Calculated properties

MoSi2-type Ti2Zn (space group I4/mmm), neutral Zn vacancy, cell size N_atoms = 27 by DFT (LDA) -> density of states N(E) averaged over approximately EF ± 0.4 eV 0.963 states/eV per atom
FeRu3 (space group Pm-3m) by revPBE -> density of states N(E) averaged over approximately EF ± 0.4 eV 1.103 states/eV per atom, spin polarisation near the Fermi level -9.53 %, largest local magnetic moment (spin contribution) 1.673 μB
tetragonal WSi2 by optB88-vdW -> density of states N(E) averaged over approximately EF ± 0.4 eV 0.123 states/eV per atom
W3ZrS8 (space group P-6m2), Cl incorporated on the S sublattice (site 1 of 4), 1 out of 24 by GFN1-xTB (tight binding) -> density of states N(E) averaged over approximately EF ± 0.4 eV 0.186 states/eV per atom
TiNb2TaC4 (space group P2/m), Sc incorporated on the Ta sublattice, 1 out of 4 by DFT-PBEsol -> density of states N(E) averaged over approximately EF ± 0.4 eV 0.317 states/eV per atom
BaPtP (space group P213) by DFT (r2SCAN) -> density of states N(E) averaged over approximately EF ± 0.4 eV 0.385 states/eV per atom
TaWS4, 2D slab by DFT-PBEsol -> density of states N(E) averaged over approximately EF ± 0.4 eV 0.448 states/eV per atom
Hf2AuAl3 (space group R-3m) by DFT (LDA) -> density of states N(E) averaged over approximately EF ± 0.4 eV 0.630 states/eV per atom
VSe, film with its surfaces parallel to the (11-20) planes, t ≈ 7 Å, outermost Se atoms replaced with S by DFT-PBEsol -> density of states N(E) averaged over approximately EF ± 0.4 eV 1.052 states/eV per atom, spin polarisation near the Fermi level 47.17 %, largest local magnetic moment (spin contribution) 1.746 μB
YB6 (space group Pm-3m), Ca incorporated on the Y sublattice, 1 out of 4 by DFT-PBEsol -> density of states N(E) averaged over approximately EF ± 0.4 eV 0.108 states/eV per atom
HfNb2Mo3N6 (space group P-6m2) by TPSS -> density of states N(E) averaged over approximately EF ± 0.4 eV 0.470 states/eV per atom
LaRu3Si2 (space group P6/mmm) by SCAN -> density of states N(E) averaged over approximately EF ± 0.4 eV 0.776 states/eV per atom
Zr2TaC (space group P6_3/mmc) by TPSS -> density of states N(E) averaged over approximately EF ± 0.4 eV 0.825 states/eV per atom
Ge (space group Ia-3), Sb substituting for Ge, 6.25% Sb by DFT-PBEsol -> density of states N(E) averaged over approximately EF ± 0.4 eV 0.316 states/eV per atom
MnZn5O6 (space group P3m1), Ga substituting for Zn (site 4 of 5), 20% Ga by DFT-PBEsol -> density of states N(E) averaged over approximately EF ± 0.4 eV 0.101 states/eV per atom, spin polarisation near the Fermi level 18.66 %, net spin magnetisation per cell 5.002 μB, largest local magnetic moment (spin contribution) 4.364 μB
fluorite-type NiSi2 by DFT (LDA) -> density of states N(E) averaged over approximately EF ± 0.4 eV 0.287 states/eV per atom